DFT results

| Crystal | Space group | Theory | Result |
|---|---|---|---|
| orthorhombic Li2FeH6 | Imm2 | DFT (r2SCAN) | ρ 1.78 g/cm³; ΔE vs. competing phases 57 meV/atom; atomization energy per atom 2.61 eV per atom |
| tetragonal UPuO4 | P4/mmm | DFT (r2SCAN) | ρ 11.42 g/cm³; ΔE vs. competing phases 2 meV/atom; atomization energy per atom 7.00 eV per atom; DOS at the Fermi level 0.52 per eV per atom |